Calculated properties

1. rutile SnO2 [P42/mnm], at 12 GPa: PBE0@PBE calculated smallest direct gap 4.094 eV; vs expt.: SnO2 (P42/mnm) at ambient pressure: band gap = 3.5 eV (approximate)
2. GaN (gallium nitride) [P63/mmc], at p = 2 GPa: GW (G0W0@PBE) calculated smallest direct gap 2.622 eV; vs expt.: GaN (hexagonal, P63mc) at ambient pressure: band gap = 3.5 eV (0 K)
3. Ge1 O8 Si3 [R-3], +3% (0001) biaxial strain: DFT (r2SCAN) calculated smallest direct gap 2.595 eV
4. Al4 S2 Se1 Te1 [P3m1], uniaxial [1-100] strain of -0.75%: HSE06+D3(BJ) calculated smallest direct gap 1.864 eV